Simulation summary

With r2SCAN meta-GGA, we obtain for an O atom (bonded to 2 Ga and 1 Zn; to 1 Ga and 3 Zn without the defect; 1.63 Å from the defect) at an O vacancy (charge +2; the missing O was bonded to 1 In, 1 Ga and 1 Zn; nearest metals Zn at 1.7 Å, Ga at 2.0 Å, In at 2.3 Å, Ga at 2.6 Å and Ga at 2.8 Å) in amorphous oxide with a metal composition of In:Ga:Zn = 1:3:2 (remark: such values missed their lab check; a learned potential made the glass) a ¹⁷O QCC (C_Q) of 3.37 MHz and an electric field gradient asymmetry parameter of 0.44.
Calculations on an O atom (bonded to 3 Ga; 3.00 Å from the defect) at an O vacancy holding one H (charge +1; as H on metal; the missing O was bonded to 1 In and 2 Ga; nearest metals Ga at 1.8 Å, In at 2.2 Å, Ga at 2.3 Å, Ga at 3.4 Å and Ga at 3.7 Å) in amorphous In-Ga oxide (In:Ga = 1:5) with HSE06 on r2SCAN geometries (remark: such values missed their lab check; a learned potential made the glass) yield a ¹⁷O QCC (C_Q) of 5.48 MHz.
Calculations on an O atom (bonded to 3 Ga; 3.00 Å from the defect) at an O vacancy (charge +2; the missing O was bonded to 3 Ga; nearest metals Ga at 2.4 Å, Ga at 2.4 Å, Ga at 3.0 Å, Ga at 3.2 Å and Ga at 3.5 Å) in Ga<sub>2</sub>O<sub>3</sub> in the amorphous state with r2SCAN meta-GGA (remark: such values missed their lab check; a learned potential made the glass; includes a lasting rearrangement of the glass) yield a ¹⁷O QCC (C_Q) of 4.74 MHz and an electric field gradient asymmetry parameter of 0.39.
With HSE06 on r2SCAN geometries, we obtain for an O atom (bonded to 1 Ga and 2 Zn at 1.82 to 1.92 Å) in amorphous Ga-Zn oxide (Ga:Zn = 1:2) (defect-free, quenched sample 2) (remark: such values missed their lab check; a learned potential made the glass; the sign means little, as η is near 1) a ¹⁷O QCC (C_Q) of 5.69 MHz.
Calculations on an O atom (bonded to 1 In and 2 Ga; 3.52 Å from the defect) at interstitial H (charge -1; as H on metal; nearest metals Ga at 1.5 Å and In at 3.3 Å) in low-density non-crystalline InGaZnO<sub>4</sub> (mass density 4.75 g/cm³) with LAK on r2SCAN geometries (remark: such values missed their lab check; a learned potential made the glass; usually not the lowest form at this charge) yield a ¹⁷O QCC (C_Q) of 4.97 MHz.
Calculations on an O atom (bonded to 4 In; 2.39 Å from the defect) at an O vacancy (charge +2; the missing O was bonded to 4 In; nearest metals In at 2.1 Å, In at 2.4 Å, In at 2.6 Å, In at 2.6 Å and Zn at 3.4 Å) in amorphous oxide with a metal composition of In:Ga:Zn = 10:1:1 with LAK on r2SCAN geometries (remark: such values missed their lab check; a learned potential made the glass) yield a ¹⁷O QCC (C_Q) of 2.12 MHz.
Calculations on an O atom (bonded to 4 In; 3.25 Å from the defect) at an O vacancy (charge +2; the missing O was bonded to 3 In; nearest metals In at 2.5 Å, In at 2.7 Å, In at 2.8 Å, In at 2.9 Å and In at 3.6 Å) in In<sub>2</sub>O<sub>3</sub> in the amorphous state with r2SCAN meta-GGA (remark: such values missed their lab check; a learned potential made the glass) yield a ¹⁷O QCC (C_Q) of 4.35 MHz and an electric field gradient asymmetry parameter of 0.33.
Calculations on an O atom (bonded to 1 In and 2 Zn at 1.90 to 2.22 Å) in amorphous oxide with a metal composition of In:Ga:Zn = 5:1:6 (defect-free, quenched sample 4) with HSE06 on r2SCAN geometries (remark: such values missed their lab check; a learned potential made the glass) yield a ¹⁷O QCC (C_Q) of -3.43 MHz.
With HSE06 on r2SCAN geometries, we obtain for an O atom (bonded to 3 Ga at 1.84 to 1.98 Å) in amorphous oxide with a metal composition of In:Ga:Zn = 1:4:1 (defect-free, quenched sample 1) (remark: such values missed their lab check; a learned potential made the glass) a ¹⁷O QCC (C_Q) of 6.39 MHz.
With HSE06 on r2SCAN geometries, we obtain for an O atom (bonded to 1 Ga and 3 Zn at 1.86 to 2.09 Å) in amorphous Ga-Zn oxide (Ga:Zn = 2:1) (defect-free, quenched sample 1) (remark: such values missed their lab check; a learned potential made the glass) a ¹⁷O QCC (C_Q) of 2.41 MHz.
With r2SCAN meta-GGA, we obtain for an O atom (bonded to 3 Ga at 1.85 to 1.89 Å) (the lower in coupling of 2 such) in amorphous GaZnO_x (Ga/Zn = 1/1) (defect-free, quenched sample 1) (remark: such values missed their lab check; a learned potential made the glass) a ¹⁷O QCC (C_Q) of 4.12 MHz and an electric field gradient asymmetry parameter of 0.23.
With LAK on r2SCAN geometries, we obtain for an O atom (bonded to 4 Zn; 2.92 Å from the defect) at an O vacancy holding one H (charge -1; as H on metal; the missing O was bonded to 4 Zn; nearest metals Zn at 1.8 Å, Zn at 1.9 Å, Zn at 2.2 Å, Zn at 2.8 Å and Zn at 3.4 Å) in amorphous InZnO_x (In/Zn = 1/5) (remark: such values missed their lab check; a learned potential made the glass; it may ionize in a larger cell; metals trap two of the electrons, and in HSE06 such forms are almost never as stable as charge +1) a ¹⁷O QCC (C_Q) of -2.34 MHz.
With LAK on r2SCAN geometries, we obtain for an O atom (bonded to 2 Ga and 1 Zn; 2.48 Å from the defect) at an O vacancy (charge +2; the missing O was bonded to 2 In and 1 Ga; nearest metals In at 2.3 Å, In at 2.3 Å, Ga at 2.4 Å, Zn at 2.6 Å and Zn at 3.4 Å) in amorphous oxide with a metal composition of In:Ga:Zn = 4:2:3 (remark: such values missed their lab check; a learned potential made the glass) a ¹⁷O QCC (C_Q) of 3.78 MHz.
With HSE06 on r2SCAN geometries, we obtain for an O atom (bonded to 2 In and 1 Zn; to 2 In and 2 Zn without the defect; 3.19 Å from the defect) at an O vacancy (charge +2; the missing O was bonded to 3 In and 1 Zn; nearest metals In at 2.3 Å, In at 2.3 Å, Zn at 2.6 Å, In at 2.6 Å and In at 3.7 Å) in amorphous oxide with a metal composition of In:Ga:Zn = 5:1:3 (remark: such values missed their lab check; a learned potential made the glass; the sign means little, as η is near 1) a ¹⁷O QCC (C_Q) of -4.07 MHz.
With r2SCAN meta-GGA, we obtain for an O atom (bonded to 4 Zn at 1.95 to 2.07 Å) in amorphous oxide with a metal composition of In:Ga:Zn = 1:1:2 (defect-free, quenched sample 6) (remark: such values missed their lab check; a learned potential made the glass) a ¹⁷O QCC (C_Q) of -2.67 MHz and an electric field gradient asymmetry parameter of 0.21.
With r2SCAN with semicore states, we obtain for an O atom (bonded to 2 Ga and 1 Zn at 1.82 to 2.02 Å) in amorphous oxide with a metal composition of In:Ga:Zn = 1:3:6 (defect-free, quenched sample 1) (remark: such values missed their lab check; a learned potential made the glass) a ¹⁷O QCC (C_Q) of 4.90 MHz.
With LAK on r2SCAN geometries, we obtain for an O atom (bonded to 2 In and 1 Ga; 3.38 Å from the defect) at interstitial H (charge -1; as H on metal; nearest metals In at 1.8 Å, In at 2.6 Å, In at 3.2 Å, In at 3.4 Å and Ga at 3.4 Å) in amorphous In-Ga-Zn oxide (In:Ga:Zn = 1:2:1) (remark: such values missed their lab check; a learned potential made the glass; usually not the lowest form at this charge) a ¹⁷O QCC (C_Q) of 4.74 MHz.
With HSE06 on r2SCAN geometries, we obtain for an O atom (bonded to 2 In and 2 Zn; 3.36 Å from the defect) at an O vacancy holding one H (charge -1; as H on metal; the missing O was bonded to 1 In, 1 Ga and 2 Zn; nearest metals Zn at 1.9 Å, Ga at 1.9 Å, Zn at 2.4 Å, In at 3.2 Å and Ga at 3.4 Å) in amorphous oxide with a metal composition of In:Ga:Zn = 3:1:2 (remark: such values missed their lab check; a learned potential made the glass; it may ionize in a larger cell; metals trap two of the electrons, and in HSE06 such forms are almost never as stable as charge +1) a ¹⁷O QCC (C_Q) of -1.71 MHz.
Calculations on an O atom (bonded to 1 In and 2 Ga at 1.79 to 2.20 Å) in amorphous In-Ga-Zn oxide (In:Ga:Zn = 2:2:1) (defect-free, quenched sample 1) with r2SCAN meta-GGA (remark: such values missed their lab check; a learned potential made the glass) yield a ¹⁷O QCC (C_Q) of 4.97 MHz and an electric field gradient asymmetry parameter of 0.49.
Calculations on an O atom (bonded to 4 In; 2.91 Å from the defect) at an O vacancy (charge +2; the missing O was bonded to 3 In and 1 Zn; nearest metals In at 2.1 Å, In at 2.2 Å, Zn at 2.3 Å, In at 2.7 Å and Zn at 3.2 Å) in amorphous In-Zn oxide (In:Zn = 2:1) with LAK on r2SCAN geometries (remark: such values missed their lab check; a learned potential made the glass; includes a lasting rearrangement of the glass; the sign means little, as η is near 1) yield a ¹⁷O QCC (C_Q) of 1.18 MHz.
Calculations on an O atom (bonded to 3 In; 2.56 Å from the defect) at interstitial H (charge +1; as a hydroxyl; nearest metals In at 2.7 Å, In at 2.7 Å, In at 2.8 Å, In at 3.0 Å and In at 3.1 Å) in amorphous oxide with a metal composition of In:Ga:Zn = 4:1:1 with r2SCAN meta-GGA (remark: such values missed their lab check; a learned potential made the glass; the structure isn't a minimum in HSE06; includes a lasting rearrangement of the glass) yield a ¹⁷O QCC (C_Q) of 4.89 MHz and an electric field gradient asymmetry parameter of 0.51.
Calculations on an O atom (neighbours Zn at 1.96 Å (which has 4 O), In at 2.05 Å (4 O), Zn at 2.13 Å (5 O), In at 2.15 Å (6 O); 3.6 Å from the defect) at an O vacancy holding one H (charge -1; as H on metal; the missing O was bonded to 1 In and 2 Zn; nearest metals Zn at 1.9 Å, Zn at 2.2 Å, In at 2.4 Å, In at 2.8 Å and Zn at 3.1 Å) in amorphous In-Ga-Zn oxide (In:Ga:Zn = 2:1:3) with HSE06 on r2SCAN geometries (remark: such values missed their lab check; a learned potential made the glass; it may ionize in a larger cell; metals trap two of the electrons, and in HSE06 such forms are almost never as stable as charge +1) yield a ¹⁷O QCC (C_Q) of 3.04 MHz and an electric field gradient asymmetry parameter of 0.68.
Calculations on an O atom (bonded to 2 In and 1 Ga; 3.27 Å from the defect) at interstitial H (charge +1; as a hydroxyl; nearest metals Ga at 2.5 Å, In at 2.6 Å, In at 2.6 Å, In at 2.9 Å and In at 2.9 Å) in amorphous In-Ga oxide (In:Ga = 1:2) with LAK on r2SCAN geometries (remark: such values missed their lab check; a learned potential made the glass; includes a lasting rearrangement of the glass) yield a ¹⁷O QCC (C_Q) of 4.86 MHz.
Calculations on an O atom (bonded to 1 In and 2 Ga; 2.86 Å from the defect) at an O vacancy (charge 0; the missing O was bonded to 1 In and 3 Ga; nearest metals In at 1.5 Å, Ga at 1.6 Å, Ga at 2.7 Å, Ga at 2.7 Å and Ga at 3.1 Å) in amorphous In-Ga oxide (In:Ga = 1:1) with HSE06 on r2SCAN geometries (remark: such values missed their lab check; a learned potential made the glass; includes a lasting rearrangement of the glass; the sign means little, as η is near 1) yield a ¹⁷O QCC (C_Q) of 5.27 MHz.